According to r2SCAN+rVV10, the reaction [C4H7O2]* + Ru(EtCp)2 → EtCp* + [C4H7O2]Ru(EtCp) (Ru(EtCp)2 = bis(ethylcyclopentadienyl)ruthenium) at a full inhibitor layer of butanoic acid (bound by nPrCOOH + OH* → C4H7O2* + H2O; 3.4 per nm²) on amorphous SiO2 surface with an OH density of 4.1 nm⁻² (1.45 nm² supercell) (remark: not checked against measurements; a higher saddle may lie on the way; from a constrained structure, not a true saddle; one patch of a glass that a learned potential made; the slab has a lower form) has a transition-state energy (relative to the separated reactants) of 3.20 eV and an activation barrier (from the adsorbed state) of 4.05 eV.

According to optB88-vdW//r2SCAN+rVV10, the reaction Ru(tmm)(CO)3 → Ru(tmm)(CO)2* + CO (Ru(tmm)(CO)3 = tricarbonyl(trimethylenemethane)ruthenium) at a full inhibitor layer of ethanol (bound by EtOH + OH* → C2H5O* + H2O; 4.1 per nm²) on amorphous TiO2 with 4.1 OH per nm² (1.46 nm² cell) (remark: not checked against measurements; one patch of a glass that a learned potential made) has a transition-state energy (relative to the separated reactants) of 1.14 eV, an activation barrier (from the adsorbed state) of 1.99 eV, a shift of the transition-state energy by the inhibitor (inhibited less uninhibited surface, each at its best site) of 0.42 eV, a reaction energy (from the separated reactants to the adsorbed products) of 0.46 eV and a reaction energy (from the separated reactants to the separated products) of 0.70 eV.

According to ωB97M-V//r2SCAN+rVV10, the reaction Mo(cht)(CO)3 → Mo(cht)(CO)2* + CO (Mo(cht)(CO)3 = tricarbonyl(cycloheptatriene)molybdenum) at a full inhibitor layer of (dimethylamino)trimethylsilane (bound by SiMe3(NMe2) + H* → SiC3H9* + C2H7N; 2.7 per nm²), less one molecule per cell, on amorphous Al2O3 surface with an OH density of 7.2 nm⁻² (1.11 nm² supercell) (remark: not checked against measurements; an unconfirmed saddle; one patch of a glass that a learned potential made; the slab has a lower form) has a transition-state energy (relative to the separated reactants) of 0.40 eV, an activation barrier (from the adsorbed state) of 1.50 eV and a shift of the transition-state energy by the inhibitor (inhibited less uninhibited surface, each at its best site) of 0.22 eV.

At the rev-vdW-DF2//r2SCAN+rVV10 level, the reaction Ru(dmbd)(CO)3 → Ru(dmbd)(CO)2* + CO* (Ru(dmbd)(CO)3 = tricarbonyl(2,3-dimethylbutadiene)ruthenium) at a full inhibitor layer of trimethoxy(propyl)silane (bound by Si(nPr)(OMe)3 → SiC6H15O3* + ½ H2; 1.9 per nm²) on bare Ru(0001) (1.57 nm² cell) (remark: not checked against measurements; from a constrained structure, not a true saddle; the inhibitors move aside, over an unknown barrier; the top may be a constrained point on the way into the layer) shows a transition-state energy (relative to the separated reactants) of 2.70 eV.

At the optB88-vdW//r2SCAN+rVV10 level, the reaction Mo(C6H6)2 → C12H11Mo* + H* (by C-H scission) at a full inhibitor layer of butanethiol (bound by BuSH → C4H9* + S* + ½ H2; 2.7 per nm²), less one molecule per cell, on clean W(110) surface (1.48 nm² supercell) (remark: not checked against measurements; a higher saddle may lie on the way; a spectator ligand has slipped on or left its metal; a structure isn't fully relaxed; an unconfirmed saddle; the inhibitors move aside, over an unknown barrier) shows a transition-state energy (relative to the separated reactants) of -1.96 eV and a shift of the transition-state energy by the inhibitor (inhibited less uninhibited surface, each at its best site) of 0.90 eV.

According to HSE06-D3(BJ)//r2SCAN+rVV10, the reaction N-H* + Ru(tmm)(CO)3 → N-Ru(CO)3(tmm·H)* (Ru(tmm)(CO)3 = tricarbonyl(trimethylenemethane)ruthenium) at a full inhibitor layer of butyltrihydroxysilane (bound by Si(nBu)(OH)3 + NH2* → SiC4H11O3* + NH3; 3.4 per nm²) on a-Si3N4 with an areal density of 4.3 per nm² for NH2 and 4.3 per nm² for NH (1.16 nm² supercell) (remark: not checked against measurements; from a constrained structure, not a true saddle; its edge-sharing tetrahedra may be unusually reactive; one patch of a glass that a learned potential made; the slab has a lower form) has a transition-state energy (relative to the separated reactants) of 4.16 eV, an activation barrier (from the adsorbed state) of 4.69 eV and a shift of the transition-state energy by the inhibitor (inhibited less uninhibited surface, each at its best site) of 3.81 eV.

At the optB88-vdW//r2SCAN+rVV10 level, the reaction HfCl4 → HfCl4* (between the inhibitors) at a full inhibitor layer of butanal (bound by butanal → C4H7O* + ½ H2; 5.6 per nm²), less one molecule per cell, on bare TiN(100) (1.78 nm² cell) (remark: not checked against measurements; the top may be a constrained point on the way into the layer) shows a transition-state energy (relative to the separated reactants) of -0.39 eV and an activation barrier (from the adsorbed state) of 0.10 eV.

According to optB88-vdW//r2SCAN+rVV10, the reaction Hf(NMe2)4 → C8H23HfN4* + H* (by C-H scission; Hf(NMe2)4 = tetrakis(dimethylamido)hafnium) at a full inhibitor layer of hexafluoroacetylacetone (enol) (bound by Hhfac → C5HO2F6* + ½ H2; 2.7 per nm²) on clean Cu(111) surface (1.48 nm² supercell) (remark: not checked against measurements; the inhibitors move aside, over an unknown barrier) has a transition-state energy (relative to the separated reactants) of 0.11 eV, an activation barrier (from the adsorbed state) of 0.93 eV and a reaction energy (from the separated reactants to the adsorbed products) of -0.41 eV.

At the r2SCAN+rVV10 level, the reaction [C6H6N]* + HfCl4 → Cl* + [C6H6N]HfCl3 at a full inhibitor layer of aniline (bound by aniline + OH* → C6H6N* + H2O; 4.2 per nm²), less one molecule per cell, on amorphous HfO2 surface with an OH density of 6.7 nm⁻² (1.19 nm² supercell) (remark: not checked against measurements; from a constrained structure, not a true saddle; one patch of a glass that a learned potential made; the products lie above the transition state) shows a transition-state energy (relative to the separated reactants) of -0.19 eV.